Calculated properties

With HSE06, we obtain for a (100) slab of WRu3 (I4/mmm) (3.8 Å thin film) (remark: doubtful: it includes the strain energy of another functional's geometry) a surface energy σ of 3.3 J m-2.

With HSE12s, we obtain for a (11-20) slab of SrCaAu2Zn2 (P-3m1) (4.5 Å thin film) a N(E) within ~0.2 eV of E_F of 0.621 states/eV per atom.

Calculations on Y2MnGa3 (P6_3/mmc) with optB88-vdW yield a N(E) within ~0.4 eV of E_F of 0.752 states/eV per atom, a spin polarization P close to the Fermi level of -13.02 % and a highest spin magnetic moment among all atomic sites of 3.213 Bohr magnetons.

Calculations on Mo2Se3Te (P-1) with HSE06+D3(BJ) yield a N(E) within ~0.4 eV of E_F of 0.183 states/eV per atom.

With vdW-DF2, we obtain for a thin film exposing the (11-20) face of PtB (ca. 9 Å thick) a work function of 5.4 eV.

With r2SCAN, we obtain for a (010) slab of Sr3In4Al2 (C2/m) (9.7 Å thin film) a N(E) within ~0.2 eV of E_F of 0.616 states/eV per atom.

With PET-OMat-S (machine-learned potential), we obtain for Sc2Pd3Sn2 (R3m) a formation energy per atom of -0.8 eV atom⁻¹.

With r2SCAN+D3(BJ), we obtain for CuO (P4/nmm) a N(E) within ~0.4 eV of E_F of 0.467 states/eV per atom.